DFT results

GGA-PBEsol predicts that chalcopyrite MgSnAs$_2$ (temperature: 300) has a κ$_L$ in the highest-conductivity direction (BTE, PBEsol, 300 K) of 9.29 W/(m K), an average κ$_L$ at 300 K without isotope scattering (PBEsol, phonon BTE) of 8.98 W/(m K), a relative contribution of four-phonon processes to the scattering of heat-carrying modes at 300 K, from the Boltzmann transport equation with the PBEsol functional of 13.1 %, a phonon mean free path at 50% cumulative lattice thermal conductivity at 300 K (BTE, PBEsol) of 210.7 nm, a lattice thermal conductivity along the a axis at 300 K from the Boltzmann transport equation with the PBEsol functional of 8.63 W/(m K) and a PBEsol phonon thermal conductivity in the b direction at 300 K from Boltzmann transport theory of 8.63 W/(m K).

In experiments on Cr (bcc, Im-3m), the mean surface energy is 2.2 J/m². r²SCAN gives the (100) surface of Cr [Im-3m] a γ$_{surf}$ of 2.42 J/m².

r²SCAN gives Fe$_5$Pt [Cmmm] a shear elastic modulus of 84 GPa and an E of 219 GPa.

G0W0@r2SCAN predicts that Sn$_4$SbTe$_5$ [I4/mmm] (start: r²SCAN) has a G0W0 quasiparticle lifetime of electrons 2 eV above the Fermi level of 10.5 fs, a G0W0 electron inelastic mean free path at 2 eV of 13.0 nm, a G0W0 hole lifetime at 2 eV of 19.0 fs, a hot-hole inelastic mean free path λ$_h$ at 2 eV from one-shot GW of 15.0 nm and a G0W0 electron inelastic mean free path at 5 eV of 2.1 nm.

r²SCAN gives Sc$_3$AsSe$_2$ [P$\bar{3}$m1] a K$_0$ of 87 GPa.

derived from HSE06, and from the Bethe-Salpeter equation (on r2SCAN's bands, from G0W0's gap), with any spin-orbit correction gives K$_3$BiO$_3$ [P2$_1$3] (gap: G0W0) a spin-orbit-corrected transition energy of the lowest dipole-allowed exciton of 4.12 eV.

r2SCAN+U predicts that the Sr$_2$CrNbO$_6$(10$\bar{1}$2) surface [P6$_3$/mmc] (remark: may be polar) has a γ$_{surf}$ of 1.54 J/m².

r2SCAN+rVV10 gives V$_3$Te$_2$ [I4/mmm] a second-highest principal plasma energy divided by the highest of 0.98, an α$_{sol}$ (flat surface) of 48 %, a visible light transmittance of a film 10 nm thick of 22 %, a LSPR quality factor −ε′/ε″ (λ = 633 nm) of 0.00, a reflectance at 633 nm of 52 % and a polarization contrast in reflectance at 633 nm of 5 points.